First-principles data

PBEsol run on Rh2Pt2Ni3Al7 (P4/mmm) finished: lowest optical phonon at the zone centre (negative if imaginary) = 45.36 cm⁻¹
SevenNet-l3i5 (machine-learned potential) run on Ba2IrCoCd4 (Amm2) finished: lowest optical phonon at the zone centre (negative if imaginary) = 46.08 cm⁻¹